r2SCAN+rVV10 + harmonic transition-state theory on rescaled rev-vdW-DF2 geometries and vibrations run on inward migration of nitrogen at the Co/Si-terminated (100) surface of CoSi, starting at the energetically preferred surface site and ending at the preferred site in the first 2.15 Å below the surface, 1.3 N atoms/nm² (remark: not checked against measurements; the slab may have a lower magnetic state) finished: log10 k (k in s⁻¹) at 200 °C = -13.8, log10 k (k in s⁻¹) at 300 °C = -9.2, log10 k (k in s⁻¹) at 400 °C = -5.9